{"formula": "Li2ZrN2", "sg": "P-3m1", "case": "(10-11) surface, 7.5 Å thick layer", "xc": "PBEsol", "specific surface energy [J/m2]": 2.14}
{"formula": "PtNiGeSi", "sg": "P4mm", "case": "(110) surface, 7.1 Å thick layer", "xc": "PET-OMat-S (machine-learned potential)", "specific surface energy [J/m2]": 0.70}
{"formula": "FeNi3B2", "sg": "Fmm2", "case": "(110) surface, 5.4 Å thick layer", "xc": "PBE", "specific surface energy [J/m2]": 2.33}
{"formula": "CuAl2-type FeSn2", "case": "(101) surface, 10.2 Å thick layer", "xc": "WC", "remark": "not the ground state; doubtful: it includes the strain energy of another functional's geometry", "specific surface energy [J/m2]": 0.88}
{"formula": "MnFe3", "sg": "Cmmm", "case": "(010) surface, 3.9 Å thick layer", "xc": "PET-OMat-S (machine-learned potential)", "specific surface energy [J/m2]": 2.49}
{"formula": "TaAl", "sg": "R-3m", "case": "(11-20) surface, 7.3 Å thick layer", "xc": "PET-OMat-S (machine-learned potential)", "specific surface energy [J/m2]": 1.80}
{"formula": "zinc-blende ZnSe", "sg": "F-43m", "case": "(110) surface, 10.1 Å film", "xc": "PBE", "specific surface energy [J/m2]": 0.32, "experiment": "surface energy = 0.6 J/m² ((110) face, fracture energy, fracture experiments)"}
{"formula": "3R-CuInO2", "case": "(11-20) surface, 5.0 Å thick layer", "xc": "LDA+U", "remark": "doubtful: it includes the strain energy of another functional's geometry", "specific surface energy [J/m2]": 1.24}
{"formula": "Sn2S3Te", "sg": "Imm2", "case": "(110) surface, 16.3 Å thick layer", "xc": "PBE", "specific surface energy [J/m2]": 0.22}
{"formula": "TiPtNiAl3", "sg": "Amm2", "case": "(010) surface, 3.9 Å thick layer", "xc": "SevenNet-l3i5 (machine-learned potential)", "specific surface energy [J/m2]": 1.41}
{"formula": "δ-TiH2", "case": "(110) surface, 10.8 Å thick layer", "xc": "AM05", "remark": "doubtful: it includes the strain energy of another functional's geometry", "specific surface energy [J/m2]": 1.88}
{"formula": "wurtzite ZnO", "sg": "P6_3mc", "case": "(10-10) surface, 5.7 Å thick layer", "xc": "LDA", "specific surface energy [J/m2]": 1.34}
{"formula": "Zr2TiN3", "sg": "I4/mmm", "case": "(001) surface, 20.3 Å thick layer", "xc": "PET-OMAD-S (machine-learned potential)", "specific surface energy [J/m2]": 1.17}
{"formula": "face-centered cubic Pt", "case": "(111) surface, 11.5 Å thick layer", "xc": "MEAM (force field)", "specific surface energy [J/m2]": 1.71, "experiment": "Pt (Fm-3m): mean surface energy = 2.28 J/m² (polycrystal)"}
{"formula": "VNbN2", "sg": "Cmc21", "case": "(110) surface, 3.9 Å film", "xc": "PET-OMat-S (machine-learned potential)", "specific surface energy [J/m2]": 2.50}
{"formula": "HfZr4O10", "sg": "I4/m", "case": "(101) surface, 8.5 Å thick layer", "xc": "MACE-MPA-0 (machine-learned potential)", "specific surface energy [J/m2]": 0.78}